Simulation summary

According to PW91, ZrFe6Si6 [P6/mmm, #191] (remark: not the ground state) has a net moment of 0.61 μB/atom.

At the PBE level, Zn2ScAl3O8 [R-3m] shows a hole mass (harmonic mean over directions) of 1.345 m_e.